Calculated properties

Task: estimate the r2SCAN+rVV10 result for the band of the rock of CH3 bonded to Si (the 3rd highest in wavenumber of 3 such; one mode per cell) at the reacting site after the step N-H* + SiMe3(NMe2) → N-SiMe3* + HNMe2 on NH2/H-terminated Si(100)-(2×1) (one of each per dimer, all NH2 on the same side of the dimer row) (1.2 nm² cell) (remark: not checked against measurements; the product may have lower forms).
Answer: infrared intensity per cell for polarization perpendicular to the surface 0.0 km/mol

Task: estimate the r2SCAN+rVV10 result for the band of the skeletal bend at Mo bonded to four N (mixed with the skeletal bend at N bonded to two C and Mo; 2 modes per cell) at the reacting site after the step N-H* + Mo(NtBu)2(NMe2)2 → N-Mo(NtBu)2(NMe2)* + HNMe2 on β-Si3N4(0001) with 6.0 NH2 and 6.0 NH per nm² (1.5 nm² cell) (remark: not checked against measurements; the product may have lower forms; less sure, as it couples to atoms that were held).
Answer: infrared intensity per cell for polarization perpendicular to the surface 1.9 km/mol

Q: What does rev-vdW-DF2 give for the band of the Hf-C stretch of CH bonded to two C and Hf (mixed with the skeletal bend at CH bonded to two C and Hf; 2 modes per cell) at the reacting site after the step O-H* + HfCp2Me2 → O-Hf(C5H5)2Me* + CH4 on α-cristobalite SiO2(101) with 4.9 single silanols per nm² (1.6 nm² cell) (remark: not checked against measurements; the product may have lower forms; less sure, as it couples to atoms that were held)?
A: The infrared intensity per cell for polarization perpendicular to the surface is 1.7 km/mol.

Task: estimate the PBEsol result for the band of the bend of OH bonded to two Zn (mixed with the bend of OH bonded to Ga; the higher in wavenumber of 2 such; one mode per cell) at the reacting site before the step O-H* + O-SiH2(NHtBu)* → (O)2SiH2* + tBuNH2 (earlier: SiH2(NHtBu)2 binds at O-H and loses NHtBu as tBuNH2) on amorphous InGaZnO4 surface with 6.9 OH groups per nm² (1.2 nm² cell) (remark: not checked against measurements; one small patch, and a learned potential made the glass).
Answer: infrared intensity per cell for polarization perpendicular to the surface 0.0 km/mol

Q: What does r2SCAN+rVV10 give for the band of the C-H stretch of CH3 bonded to N (the 3rd highest in wavenumber of 4 such; 3 modes per cell) at the reacting site after the step Ti(NMe2)4 → Ti(NMe2)3* + NMe2* on clean (0001) surface of ruthenium (1.0 nm² cell) (remark: not checked against measurements; the product may have lower forms)?
A: The infrared intensity per cell for polarization perpendicular to the surface is 0.1 km/mol.

Q: What does PBEsol give for the band of the Hf-F stretch of F bonded to Hf and Mo (one mode per cell) at the reacting site after the step O-MoF5* + H2O → O-MoF4(OH)* + HF (earlier: MoF6 binds at O-H and loses F as HF) on hydroxylated (-111) face of monoclinic-phase HfO2 with singly coordinated OH at 2.3 nm⁻² and bridging OH at 2.3 nm⁻² (1.3 nm² cell) (remark: not checked against measurements; other bonds also changed, which the equation doesn't show; the product may have lower forms; less sure, as it couples to atoms that were held)?
A: The infrared intensity per cell for polarization perpendicular to the surface is 3.6 km/mol.